Computed values

crystal & space group & case & theory & remark & theoretical direct gap E$_g$,dir [eV] \\
\hline
F & R-3m, #166 & P = 4.5 GPa & PBEsol+D3 & - & 1.983 \\
GaB$_2$Sb$_3$ & P3m1, #156 & - & HSE06 & doubtful & 0.485 \\
CH4 & C2/c & at 8 GPa & HSE06 & - & 10.00 \\
Be$_2$PAt & I-42d, #122 & - & HSE06 & - & 2.137 \\
B2NP & P-4m2 & - & LDA & - & 1.213 \\
Li9NSe3 & Pm-3m & - & HSE06 & - & 3.217 \\
AuInTe2 & P1 & +0.8% biaxial strain in the (001) plane & DSH & - & 1.639 \\
Tl$_2$Se$_5$ & I4/m, #87 & - & PBEsol & - & 0.788 \\